Computed values

r2SCAN run on ilmenite nickel titanium trioxide (R-3), 4 GPa finished: conduction-band effective mass = 1.95 m0
r2SCAN run on SnCaC2O6 (R-3), +3% (0001) biaxial strain, out-of-plane dimension fixed (remark: doubtful) finished: conduction-band effective mass = 1.27 m0